Computed values

compound  space group  case  experimental value  functional  remark  ionization potential [eV]
Al5As2Sb3  Cm  (010) surface, 4.2 Å film  -  hybrid DFT (HSE06)  -  5.73
InGa$_2$As$_3$  C2, monoclinic  (100) facet, 6.1-Å-thick slab  -  hybrid DFT (HSE06)  -  5.28
Mg$_2$GeO$_4$  Fddd, orthorhombic  (001) facet, 13.5-Å-thick slab  -  HISS  -  8.47
SnTiO3  -  neutral Sn-on-Ti antisite in a sheet, 30-atom cell  -  HISS  -  6.53
Y2NiZnO6  R-3  (11-20) surface, 10.9 Å film  -  DFT (LDA)  -  6.48
SnZnO$_2$  Pm, monoclinic  (010) facet, 11.9-Å-thick slab  -  HSE03  -  4.62
Hf3S2SeTe3  R3  sheet, 2 layers  -  r2SCAN+D3(BJ)  -  4.85
Cu$_2$O  Cmcm, orthorhombic  (110) facet, 13.1-Å-thick slab  Cu2O (Pn-3m): ionisation energy 5.15 eV (photoemission threshold)  DFT (r2SCAN)  -  5.49
double perovskite Ca$_2$AlTaO$_6$  -  (010) facet, 8.1-Å-thick slab  -  rev-vdW-DF2  -  6.12
Cs$_2$LiFeCl$_6$  Fm$\bar{3}$m, cubic  (110) facet, 14.1-Å-thick slab  -  DFT (r2SCAN)  not the ground state  6.86
SiAsS  P-1  sheet, 4 layers  -  DFT (LDA)  doubtful: the cell may not be fully relaxed  5.41
Gd$_2$O$_3$  -  thin film exposing the (11$\bar{2}$0) face, thickness of about 7 Å, with substitution of the outermost Gd by La  -  DFT (r2SCAN)  -  3.73
Sn$_2$NiF$_6$  P$\bar{3}$, trigonal  (10$\bar{1}$0) facet, 20.3-Å-thick slab  -  hybrid DFT (HSE06)  -  7.06
AlBN2  R3m  (11-20) surface, 5.7 Å film  -  hybrid DFT (HSE06)  -  6.06
Te  P212121  (010) surface, 12.7 Å film  Te (P3121): ionisation energy 4.9 eV (photoemission threshold)  DFT (PBEsol)  -  4.58
CsIBr$_2$  R$\bar{3}$m, rhombohedral  (10$\bar{1}$0) facet, 11.1-Å-thick slab  -  DFT (PBEsol)  -  5.83